DFT results

According to r²SCAN+rVV10, orthorhombic SiSe<sub>2</sub> has an average electron effective mass of 0.65 m0.
According to LDA, NaCl-type SrSe has an average electron effective mass of 0.36 m0.
At the GGA-PBEsol level, In1 O3 Sc1 (C2/m, no. 12) shows an average electron effective mass of 0.41 m0.
According to r²SCAN+rVV10, Ba1 O6 Sr1 Zr2 (P4/mmm, no. 123) has an average electron effective mass of 0.51 m0.
According to GGA-PBE, spinel MnCr2S4 (Fd-3m) (remark: not the ground state) has an average electron effective mass of 0.60 m0.
According to GGA-PBEsol, Al1 As3 In2 (C222, no. 21) has an average electron effective mass of 0.03 m0.
According to GGA-PBEsol, O6 S1 W1 (P4mm, no. 99) has an average electron effective mass of 1.93 m0.
According to PBE+D3(BJ), Al2SeS (P3m1) has an average electron effective mass of 0.52 m0.
According to GGA-PBEsol, In1 K1 Te2 (I4/mcm, no. 140) has an average electron effective mass of 0.26 m0.
According to GGA-PBEsol, Ag1 Cu3 O2 (R-3m, no. 166) has an average electron effective mass of 0.84 m0.
According to r²SCAN, Br1 Hg1 (I4/mmm, no. 139) (+0.8% uniaxial deformation along [100]) has an average electron effective mass of 0.35 m0.
According to GGA-PBEsol, Bi1 K2 O6 Ta1 (Fm-3m, no. 225) has an average electron effective mass of 0.26 m0.